With HSE06-D3(BJ)//r²SCAN+rVV10, we obtain for the etch step (*Ge)SiH2Cl + H2O(g) → *GeH + SiH2Cl(OH)(g) (H2O breaking the last Si-Ge back bond) on (111)-oriented germanium in which every top surface atom carries one H atom (cell area 1.25 nm²) (remark: its k-points omit Γ, so the gap may be too wide) a calculated electronic gap of the starting thin slab model, counting surface states of 1.82 eV, a highest occupied level of the slab relative to the vacuum level before reaction of -5.01 eV, an E_LUMO − E_vac of the slab before reaction of -3.19 eV, a calculated gap between the highest occupied and lowest unoccupied levels of the thin slab at the TS, including surface states of 1.78 eV, a calculated thin-slab E_gap incl. surface states after reaction and desorption of any volatile product of 1.82 eV and a vacuum-aligned highest occupied level of the product slab, free of gaseous products of -4.87 eV.

With HSE06-D3(BJ)//r²SCAN+rVV10, we obtain for the reaction O-H* + AlMe3 → O-AlMe2* + CH4 (first ligand exchange) on 4H-SiC(0001), with one OH on each top Si atom (0.98 nm² cell) (remark: on the hexagonally stacked one of this polytype's two terraces) a calculated E_gap (thin slab, incl. surface states, before reaction) of 3.38 eV, a highest occupied level of the slab relative to the vacuum level before the reaction of -6.30 eV, a vacuum-referenced LUMO level of the slab prior to the reaction of -2.92 eV, a calculated gap between the highest occupied and lowest unoccupied levels of the thin slab at the transition state (surface states included) of 3.37 eV, a calculated energy gap of the reacted thin slab including surface states once any gaseous product has left of 3.27 eV and a vacuum-aligned highest occupied eigenvalue of the slab in the final state without any gas-phase product of -6.76 eV.

With HSE06-D3(BJ)//r²SCAN+rVV10, we obtain for the etch step *GaF2 + F2(g) → *GaF2-F + F (on 1 P), where F is shared with Ga (F2 splitting its F-F bond; once the site has reacted with 2 F2) on bare (110) surface of GaP (cell area 1.25 nm²) (remark: its k-points omit Γ, so the gap may be too wide) a calculated electronic gap of the starting thin slab model, counting surface states of 2.31 eV, a highest occupied level of the slab relative to the vacuum level before reaction of -6.90 eV and an E_LUMO − E_vac of the slab before reaction of -4.59 eV.

Calculations on the reaction O-Pd(acac)* + H2 → O-PdH* + Hacac (co-reactant's ligand exchange; following O-H* + Pd(acac)2 → O-Pd(acac)* + Hacac; the grafted Pd is bonded to one O and one OH of the surface) on α-cristobalite SiO₂(101) at a hydroxyl coverage of 4.9 nm⁻² (one OH per silanol Si) (cell area 1.63 nm²) with r²SCAN+rVV10 yield a calculated energy gap of the reacted thin slab including surface states once any gaseous product has left of 3.18 eV.

With HSE06-D3(BJ)//r²SCAN+rVV10, we obtain for the reaction AlCl3(g) → AlCl2* + Cl* (dissociative adsorption; the two halves go to the two atoms of one dimer) at whichever two nearby dimer atoms give the lowest path (bare Si and bare Si) on clean Si(001)-(2×1) surface (cell area 2.36 nm²) (remark: its k-points omit Γ, so the gap may be too wide; the saddle may be that of another motion) a calculated gap between the highest occupied and lowest unoccupied levels of the thin slab at the transition state (surface states included) of 0.99 eV.

With HSE06-D3(BJ)//r²SCAN+rVV10, we obtain for the etch step (*Ge)(*Si)(*SiF)GeF + H(g) → (*Ge)(*Si)GeHF + *SiF• (H• breaking the Ge-Si dimer bond, from the Ge side) on Si0.5Ge0.5(100)-(2×1), with one F on each dimer atom (at a site with one Ge that starts bonded to F at 1.75, Si at 2.40, Si at 2.47 and Ge at 2.44 Å, whose 2.47 Å bond breaks, 1.22 nm² cell) (remark: its k-points omit Γ, so the gap may be too wide; one random arrangement of the alloy) a calculated electronic gap of the starting thin slab model, counting surface states of 1.82 eV, a highest occupied level of the slab relative to the vacuum level before reaction of -7.38 eV and an E_LUMO − E_vac of the slab before reaction of -5.55 eV.

With r²SCAN+rVV10, we obtain for a neutral Mg atom on Al's site in pristine AlN(112̄0) (cell area 1.07 nm²) (remark: a state is metallic, and so sensitive to the k-mesh; its k-points omit Γ, so the gap may be too wide) a calculated gap of the thin slab with its surface states (with Mg in the third atomic layer) of 0.00 eV.

Calculations on the etch step *OH + *OH → *O + H2O(g) (H2O forming from OH and a neighbouring OH; once the site has reacted with 2 HF) on pristine rutile SnO₂(110) (cell area 1.29 nm²) with HSE06-D3(BJ)//r²SCAN+rVV10 (remark: sensitive to the slab's thickness; the initial surface may have a lower form) yield a calculated electronic gap of the starting thin slab model, counting surface states of 2.45 eV, a highest occupied level of the slab relative to the vacuum level before reaction of -8.78 eV and an E_LUMO − E_vac of the slab before reaction of -6.32 eV.